Al(C$_2$H$_5$)Br$_2$ adsorbate on the Al/Sc-terminated Al$_3$Sc(111) facet | detailed balance with unit sticking on rev-vdW-DF2 (remark: this method missed its lab check on binding energies; some starts fell apart, so it may be short-lived) | log10 of the desorption rate constant in s⁻¹ (200 °C) -3.8 | log10 of the desorption rate constant in s⁻¹ (300 °C) -0.2 | log10 of the desorption rate constant in s⁻¹ (400 °C) 2.4
CH$_3$ adsorbed on the N termination of epsilon-TaN(10-11) | detailed balance with unit sticking on rev-vdW-DF2 (remark: this method missed its lab check on binding energies) | log10 of the desorption rate constant in s⁻¹ (200 °C) -12.4 | log10 of the desorption rate constant in s⁻¹ (300 °C) -7.5 | log10 of the desorption rate constant in s⁻¹ (400 °C) -4.1
SiCl2F2 adsorbed on Si-terminated MnP-type RhSi(011) (axes b < a < c) | detailed balance with unit sticking on optB88-vdW//rev-vdW-DF2 (remark: the same calculation in rev-vdW-DF2 missed its lab check on binding energies) | log10 of the desorption rate constant in s⁻¹ (200 °C) 11.5 | log10 of the desorption rate constant in s⁻¹ (300 °C) 12.2 | log10 of the desorption rate constant in s⁻¹ (400 °C) 12.6
Al(N(CH3)2)2Cp adsorbed on Al-terminated RuAl(100) | detailed balance with unit sticking on optB88-vdW//rev-vdW-DF2 (remark: the same calculation in rev-vdW-DF2 missed its lab check on binding energies) | log10 of the desorption rate constant in s⁻¹ (200 °C) -12.1 | log10 of the desorption rate constant in s⁻¹ (300 °C) -6.2 | log10 of the desorption rate constant in s⁻¹ (400 °C) -2.1
AlH(CH$_3$)I on the Al-terminated (110) surface of Al$_3$Ti | detailed balance with unit sticking on r2SCAN+rVV10//rev-vdW-DF2 (remark: the same calculation in rev-vdW-DF2 missed its lab check on binding energies) | log10 of the desorption rate constant in s⁻¹ (200 °C) -4.2 | log10 of the desorption rate constant in s⁻¹ (300 °C) -0.5 | log10 of the desorption rate constant in s⁻¹ (400 °C) 2.1
NO on the Si-terminated (10-12) surface of TaSi$_2$ | detailed balance with unit sticking on RPBE//rev-vdW-DF2 (remark: the same calculation in rev-vdW-DF2 missed its lab check on binding energies; the surface itself rearranges) | log10 of the desorption rate constant in s⁻¹ (200 °C) -4.2 | log10 of the desorption rate constant in s⁻¹ (300 °C) -0.5 | log10 of the desorption rate constant in s⁻¹ (400 °C) 2.1
PH$_3$ adsorbate on the Al/Co-terminated CoAl(110) facet | detailed balance with unit sticking on optB88-vdW//rev-vdW-DF2 (remark: the same calculation in rev-vdW-DF2 missed its lab check on binding energies) | log10 of the desorption rate constant in s⁻¹ (200 °C) -0.6 | log10 of the desorption rate constant in s⁻¹ (300 °C) 2.2 | log10 of the desorption rate constant in s⁻¹ (400 °C) 4.1
CH$_3$F adsorbed on Si-terminated IrSi(011) (axes b < a < c) | detailed balance with unit sticking on rev-vdW-DF2 (remark: this method missed its lab check on binding energies) | log10 of the desorption rate constant in s⁻¹ (200 °C) 11.6 | log10 of the desorption rate constant in s⁻¹ (300 °C) 12.0 | log10 of the desorption rate constant in s⁻¹ (400 °C) 12.3
WO2I2 adsorbed on Si-terminated tetragonal WSi2(112) | detailed balance with unit sticking on r2SCAN+rVV10//rev-vdW-DF2 (remark: the same calculation in rev-vdW-DF2 missed its lab check on binding energies; the surface itself rearranges; some starts fell apart, so it may be short-lived) | log10 of the desorption rate constant in s⁻¹ (200 °C) -17.8 | log10 of the desorption rate constant in s⁻¹ (300 °C) -11.5 | log10 of the desorption rate constant in s⁻¹ (400 °C) -7.1
Al(N(CH3)2)F2 adsorbed on Al/Ir-terminated IrAl(110) | detailed balance with unit sticking on RPBE//rev-vdW-DF2 (remark: the same calculation in rev-vdW-DF2 missed its lab check on binding energies) | log10 of the desorption rate constant in s⁻¹ (200 °C) 3.7 | log10 of the desorption rate constant in s⁻¹ (300 °C) 6.3 | log10 of the desorption rate constant in s⁻¹ (400 °C) 8.0
CH3CH(CH3)CH(CH3)CH3 adsorbed on Ru(10-15) | detailed balance with unit sticking on rev-vdW-DF2 (remark: this method missed its lab check on binding energies) | log10 of the desorption rate constant in s⁻¹ (200 °C) 7.2 | log10 of the desorption rate constant in s⁻¹ (300 °C) 8.8 | log10 of the desorption rate constant in s⁻¹ (400 °C) 9.9
SiI$_2$ on the Si-terminated (110) surface of Mo$_5$Si$_3$ | detailed balance with unit sticking on r2SCAN+rVV10//rev-vdW-DF2 (remark: the same calculation in rev-vdW-DF2 missed its lab check on binding energies) | log10 of the desorption rate constant in s⁻¹ (200 °C) -14.9 | log10 of the desorption rate constant in s⁻¹ (300 °C) -9.4 | log10 of the desorption rate constant in s⁻¹ (400 °C) -5.4
PH$_3$ on the Si-terminated (111) surface of NiSi$_2$ | detailed balance with unit sticking on r2SCAN+rVV10//rev-vdW-DF2 (remark: the same calculation in rev-vdW-DF2 missed its lab check on binding energies) | log10 of the desorption rate constant in s⁻¹ (200 °C) 10.4 | log10 of the desorption rate constant in s⁻¹ (300 °C) 11.2 | log10 of the desorption rate constant in s⁻¹ (400 °C) 11.7
SiH$_3$I on the Si-terminated (10-12) surface of NbSi$_2$ | detailed balance with unit sticking on rev-vdW-DF2 (remark: this method missed its lab check on binding energies; some starts fell apart, so it may be short-lived) | log10 of the desorption rate constant in s⁻¹ (200 °C) 10.7 | log10 of the desorption rate constant in s⁻¹ (300 °C) 11.5 | log10 of the desorption rate constant in s⁻¹ (400 °C) 12.0
Si$_2$Cl$_6$ adsorbed on Si-terminated PtSi(011) (axes b < a < c) | detailed balance with unit sticking on r2SCAN+rVV10//rev-vdW-DF2 (remark: the same calculation in rev-vdW-DF2 missed its lab check on binding energies) | log10 of the desorption rate constant in s⁻¹ (200 °C) 11.5 | log10 of the desorption rate constant in s⁻¹ (300 °C) 12.3 | log10 of the desorption rate constant in s⁻¹ (400 °C) 12.9
adsorbed cyclo-C(CHCH$_3$)CHCHCHCH on the (111) surface of nickel | detailed balance with unit sticking on RPBE//rev-vdW-DF2 (remark: the same calculation in rev-vdW-DF2 missed its lab check on binding energies) | log10 of the desorption rate constant in s⁻¹ (200 °C) 9.8 | log10 of the desorption rate constant in s⁻¹ (300 °C) 11.3 | log10 of the desorption rate constant in s⁻¹ (400 °C) 12.4